Computed values

Calculations on a sheet of Zn3CoBr8 with revTPSS yield an ionization potential of 6.62 eV.
Calculations on a 2D slab of SnPtSe4 (-1.2% biaxial strain in its plane) with rev-vdW-DF2 yield an ionization potential of 5.52 eV.
With LDA, we obtain for a 2D slab of Sn2Si4As3P3 an ionization potential of 5.52 eV.
With LDA, we obtain for a 2D slab of SbGaSe2Te (+1% biaxial strain in its plane) (remark: doubtful) an ionization potential of 4.67 eV.
Calculations on a 2D slab of Mo3S4Se2 (+1% biaxial strain in its plane) with PBE (remark: doubtful) yield an ionization potential of 5.98 eV.
Calculations on a 2D slab of Pt3SeS5 with PBEsol (remark: doubtful) yield an ionization potential of 6.35 eV.
With HSE06@PBE, we obtain for a sheet of MoS2 (-2.4% biaxial strain in its plane) an ionization potential of 5.95 eV.
Calculations on a 2D slab of CdI2 with PBE yield an ionization potential of 6.41 eV.
Calculations on a 2D slab of WMoTe4 (+0.8% biaxial strain in its plane) with r2SCAN (remark: doubtful: the k-points may have missed a band edge, or a crossing of bands) yield an ionization potential of 5.00 eV.
With RPBE, we obtain for a 2D slab of ZrPtS2Te2 (remark: doubtful) an ionization potential of 4.46 eV.
With PBE, we obtain for a sheet of GeSb2Se2Te2 (-0.75% biaxial strain in its plane) (remark: doubtful) an ionization potential of 5.64 eV.
With PBE, we obtain for a 2D slab of ZrS2 (+1.5% uniaxial strain along a shortest lattice vector, other dimensions held) an ionization potential of 6.46 eV.